With r2SCAN, we obtain for orthorhombic Sr3Cu2Ga9 in Immm, No. 71 an electrons per atom (filled shells, Cu 3d) of 9.7, a band centre from the Fermi level (filled shells, Cu 3d) of -3.18 eV, an electrons per atom (filled shells, Ga 4s) of 1.2, a band centre from the Fermi level (filled shells, Ga 4s) of -6.48 eV, an electrons per atom (filled shells, Ga 4p) of 2.4 and a band centre from the Fermi level (filled shells, Ga 4p) of -3.00 eV.
Calculations on Rb2ScPu3O12 in C2/m with r²SCAN+U yield an electrons per atom (filled shells, Rb 4p) of 6.0, a band centre from the valence band top (filled shells, Rb 4p) of -9.90 eV, an electrons per atom (filled shells, Sc 3d) of 1.1, a band centre from the valence band top (filled shells, Sc 3d) of -3.39 eV, an electrons per atom (filled shells, Pu 6d) of 1.6 and a band centre from the valence band top (filled shells, Pu 6d) of -3.68 eV.
Calculations on orthorhombic LaCr2CmO6 in Pmc21, No. 26 with r²SCAN+U yield an electrons per atom (filled shells, La 5d) of 1.2, a band centre from the valence band top (filled shells, La 5d) of -3.63 eV, an electrons per atom (filled shells, La 4f) of 0.2, a band centre from the valence band top (filled shells, La 4f) of -2.60 eV, an electrons per atom (filled shells, Cr 3d) of 4.1 and a band centre from the valence band top (filled shells, Cr 3d) of -2.34 eV.
Calculations on orthorhombic W5CrIr6 in Immm, No. 71 with r2SCAN yield an electrons per atom (filled shells, W 5d) of 4.9, a band centre from the Fermi level (filled shells, W 5d) of -3.34 eV, an electrons per atom (filled shells, Cr 3d) of 5.0, a band centre from the Fermi level (filled shells, Cr 3d) of -2.16 eV, an electrons per atom (filled shells, Ir 5d) of 7.8 and a band centre from the Fermi level (filled shells, Ir 5d) of -3.72 eV.
With r2SCAN, we obtain for Ce2WMoN6 in P21/c an electrons per atom (filled shells, Mo 4d) of 3.8, a band centre from the Fermi level (filled shells, Mo 4d) of -4.64 eV, an electrons per atom (filled shells, N 2p) of 3.9 and a band centre from the Fermi level (filled shells, N 2p) of -3.95 eV.
With r2SCAN, we obtain for Y3AgGa in Cmcm an electrons per atom (filled shells, Y 4d) of 2.0, a band centre from the Fermi level (filled shells, Y 4d) of -1.61 eV, an electrons per atom (filled shells, Ag 4d) of 9.7, a band centre from the Fermi level (filled shells, Ag 4d) of -5.23 eV, an electrons per atom (filled shells, Ga 4s) of 1.2 and a band centre from the Fermi level (filled shells, Ga 4s) of -6.25 eV.
Calculations on triclinic Ti3Nb3Au in P-1, No. 2 with r2SCAN yield an electrons per atom (filled shells, Ti 3d) of 2.8, a band centre from the Fermi level (filled shells, Ti 3d) of -1.29 eV, an electrons per atom (filled shells, Nb 4d) of 4.4, a band centre from the Fermi level (filled shells, Nb 4d) of -1.68 eV, an electrons per atom (filled shells, Au 5d) of 9.4 and a band centre from the Fermi level (filled shells, Au 5d) of -5.47 eV.
With r2SCAN, we obtain for orthorhombic Ti7As2S2 in Imm2, No. 44 an electrons per atom (filled shells, S 3p) of 4.5 and a band centre from the Fermi level (filled shells, S 3p) of -6.24 eV.
With r2SCAN, we obtain for orthorhombic La5Au2Si2 in Cmce, No. 64 an electrons per atom (filled shells, La 5d) of 2.2, a band centre from the Fermi level (filled shells, La 5d) of -1.83 eV, an electrons per atom (filled shells, La 4f) of 0.2, a band centre from the Fermi level (filled shells, La 4f) of -1.63 eV, an electrons per atom (filled shells, Au 5d) of 9.5 and a band centre from the Fermi level (filled shells, Au 5d) of -4.95 eV.
Calculations on monoclinic RbBaTaSe4 in P21/m, No. 11 with r²SCAN+rVV10 yield an electrons per atom (filled shells, Rb 4p) of 6.0, a band centre from the valence band top (filled shells, Rb 4p) of -10.20 eV, an electrons per atom (filled shells, Ba 5p) of 6.0, a band centre from the valence band top (filled shells, Ba 5p) of -12.32 eV, an electrons per atom (filled shells, Ta 5d) of 3.7 and an electrons per atom (filled shells, Se 4p) of 4.8.
Calculations on Sr2Pt4Sn3Sb in P-4m2 with r2SCAN yield an electrons per atom (filled shells, Sb 5s) of 1.7, a band centre from the Fermi level (filled shells, Sb 5s) of -10.02 eV, an electrons per atom (filled shells, Sb 5p) of 3.5 and a band centre from the Fermi level (filled shells, Sb 5p) of -3.90 eV.
Calculations on cubic LaGaO3 with r2SCAN yield an electrons per atom (filled shells, Ga 4p) of 0.7, a band centre from the valence band top (filled shells, Ga 4p) of -3.69 eV, an electrons per atom (filled shells, O 2p) of 4.9 and a band centre from the valence band top (filled shells, O 2p) of -1.86 eV.
Calculations on orthorhombic ZrVFe in Amm2, No. 38 with r2SCAN yield an electrons per atom (filled shells, Zr 4d) of 3.2, a band centre from the Fermi level (filled shells, Zr 4d) of -1.77 eV, an electrons per atom (filled shells, V 3d) of 3.9, a band centre from the Fermi level (filled shells, V 3d) of -1.51 eV, an electrons per atom (filled shells, Fe 3d) of 6.7 and a band centre from the Fermi level (filled shells, Fe 3d) of -2.47 eV.
Calculations on orthorhombic LaYAl2 in Imm2, No. 44 with r2SCAN yield an electrons per atom (filled shells, Al 3p) of 2.2 and a band centre from the Fermi level (filled shells, Al 3p) of -1.96 eV.
With r²SCAN+rVV10, we obtain for monoclinic SrBiAlS4 in P21/m, No. 11 an electrons per atom (filled shells, Bi 6s) of 2.0, a band centre from the valence band top (filled shells, Bi 6s) of -9.72 eV, an electrons per atom (filled shells, Bi 6p) of 2.1, an electrons per atom (filled shells, Al 3p) of 1.7, an electrons per atom (filled shells, S 3p) of 4.9 and a band centre from the valence band top (filled shells, S 3p) of -1.97 eV.
With r²SCAN+U, we obtain for monoclinic Li3Fe2RhO6 in C2/m, No. 12 an electrons per atom (filled shells, Fe 3d) of 5.7, a band centre from the valence band top (filled shells, Fe 3d) of -6.28 eV, an electrons per atom (filled shells, Rh 4d) of 7.3, a band centre from the valence band top (filled shells, Rh 4d) of -2.30 eV, an electrons per atom (filled shells, O 2p) of 5.2 and a band centre from the valence band top (filled shells, O 2p) of -3.63 eV.
Calculations on orthorhombic NiP3O9 in Pbcm, No. 57 with r²SCAN+U yield an electrons per atom (filled shells, Ni 3d) of 8.0, a band centre from the valence band top (filled shells, Ni 3d) of -3.17 eV, an electrons per atom (filled shells, P 3p) of 1.1, a band centre from the valence band top (filled shells, P 3p) of -6.05 eV, an electrons per atom (filled shells, O 2p) of 5.0 and a band centre from the valence band top (filled shells, O 2p) of -3.29 eV.
With r2SCAN, we obtain for Hf4AlSn in I422 an electrons per atom (filled shells, Sn 5p) of 3.0 and a band centre from the Fermi level (filled shells, Sn 5p) of -3.14 eV.
With r2SCAN, we obtain for monoclinic RaGd2Si3O10 in P21/m, No. 11 an electrons per atom (filled shells, Gd 5d) of 1.1, a band centre from the valence band top (filled shells, Gd 5d) of -2.78 eV, an electrons per atom (filled shells, Gd 4f) of 7.1, a band centre from the valence band top (filled shells, Gd 4f) of -2.01 eV, an electrons per atom (filled shells, Si 3p) of 0.9 and a band centre from the valence band top (filled shells, Si 3p) of -3.99 eV.
With r2SCAN, we obtain for monoclinic Au3InGaSn in P21/m, No. 11 an electrons per atom (filled shells, Au 5d) of 9.6, a band centre from the Fermi level (filled shells, Au 5d) of -5.16 eV, an electrons per atom (filled shells, In 5s) of 1.4, a band centre from the Fermi level (filled shells, In 5s) of -5.27 eV, an electrons per atom (filled shells, In 5p) of 2.0 and a band centre from the Fermi level (filled shells, In 5p) of -3.81 eV.
With r2SCAN, we obtain for hexagonal LaCuZn3 in P63/mmc, No. 194 an electrons per atom (filled shells, Zn 3d) of 10 and a band centre from the Fermi level (filled shells, Zn 3d) of -7.32 eV.
With r²SCAN+U, we obtain for rhombohedral Ni3Fe2Sb(PO4)6 in R3, No. 146 an electrons per atom (filled shells, Ni 3d) of 8.1, a band centre from the Fermi level (filled shells, Ni 3d) of -2.49 eV, an electrons per atom (filled shells, Fe 3d) of 5.6, a band centre from the Fermi level (filled shells, Fe 3d) of -7.05 eV, an electrons per atom (filled shells, Sb 5s) of 0.7 and a band centre from the Fermi level (filled shells, Sb 5s) of -10.84 eV.
With r²SCAN+rVV10, we obtain for BaSn2O3 in Pca21 an electrons per atom (filled shells, Ba 5p) of 5.9, a band centre from the valence band top (filled shells, Ba 5p) of -12.50 eV, an electrons per atom (filled shells, Sn 5s) of 1.4, a band centre from the valence band top (filled shells, Sn 5s) of -5.18 eV, an electrons per atom (filled shells, Sn 5p) of 1.4 and a band centre from the valence band top (filled shells, Sn 5p) of -3.56 eV.
With r²SCAN+rVV10, we obtain for triclinic C15H12F2N4O in P-1, No. 2 an electrons per atom (filled shells, N 2p) of 3.4, a band centre from the valence band top (filled shells, N 2p) of -5.31 eV, an electrons per atom (filled shells, F 2p) of 5.3 and a band centre from the valence band top (filled shells, F 2p) of -6.30 eV.
With r²SCAN+rVV10, we obtain for triclinic C28H22Cl2N4O8Re2 in P-1, No. 2 an electrons per atom (filled shells, N 2p) of 3.4, a band centre from the valence band top (filled shells, N 2p) of -5.07 eV, an electrons per atom (filled shells, H 1s) of 0.7, a band centre from the valence band top (filled shells, H 1s) of -5.83 eV, an electrons per atom (filled shells, Re 5d) of 5.7 and a band centre from the valence band top (filled shells, Re 5d) of -2.27 eV.
Calculations on orthorhombic YRh4Ga2 in Pnma, No. 62 with r2SCAN yield an electrons per atom (filled shells, Y 4d) of 1.9, a band centre from the Fermi level (filled shells, Y 4d) of -2.74 eV, an electrons per atom (filled shells, Rh 4d) of 8.4, a band centre from the Fermi level (filled shells, Rh 4d) of -2.28 eV, an electrons per atom (filled shells, Ga 4s) of 1.1 and a band centre from the Fermi level (filled shells, Ga 4s) of -7.17 eV.
With r2SCAN, we obtain for tetragonal Pd12InSn3 in P4/mmm, No. 123 an electrons per atom (filled shells, Sn 5s) of 1.4, a band centre from the Fermi level (filled shells, Sn 5s) of -7.48 eV, an electrons per atom (filled shells, Sn 5p) of 2.4 and a band centre from the Fermi level (filled shells, Sn 5p) of -4.17 eV.
Calculations on Cs4AgAuI2 in P2/m with r²SCAN+rVV10 yield an electrons per atom (filled shells, Cs 5p) of 6.0, a band centre from the valence band top (filled shells, Cs 5p) of -8.65 eV, an electrons per atom (filled shells, Ag 4d) of 10, a band centre from the valence band top (filled shells, Ag 4d) of -2.84 eV, an electrons per atom (filled shells, Au 5d) of 10 and a band centre from the valence band top (filled shells, Au 5d) of -2.30 eV.
Calculations on orthorhombic VMnCoIr in Pmmm, No. 47 with r2SCAN yield an electrons per atom (filled shells, Ir 5d) of 8.0 and a band centre from the Fermi level (filled shells, Ir 5d) of -4.02 eV.
Calculations on orthorhombic W5Ir6Pt in Immm, No. 71 with r2SCAN yield an electrons per atom (filled shells, W 5d) of 4.9, a band centre from the Fermi level (filled shells, W 5d) of -3.50 eV, an electrons per atom (filled shells, Ir 5d) of 7.9, a band centre from the Fermi level (filled shells, Ir 5d) of -3.81 eV, an electrons per atom (filled shells, Pt 5d) of 8.8 and a band centre from the Fermi level (filled shells, Pt 5d) of -4.38 eV.
Calculations on orthorhombic SrCaGa4 in Immm, No. 71 with r2SCAN yield an electrons per atom (filled shells, Ga 4s) of 1.1, a band centre from the Fermi level (filled shells, Ga 4s) of -6.57 eV, an electrons per atom (filled shells, Ga 4p) of 2.6 and a band centre from the Fermi level (filled shells, Ga 4p) of -2.23 eV.
Calculations on triclinic LiCuPa2Se6 in P1, No. 1 with r²SCAN+rVV10 yield an electrons per atom (filled shells, Cu 3d) of 9.7, a band centre from the valence band top (filled shells, Cu 3d) of -1.73 eV, an electrons per atom (filled shells, Pa 6d) of 2.8, an electrons per atom (filled shells, Pa 5f) of 1.7, a band centre from the valence band top (filled shells, Pa 5f) of -1.21 eV and an electrons per atom (filled shells, Se 4p) of 4.4.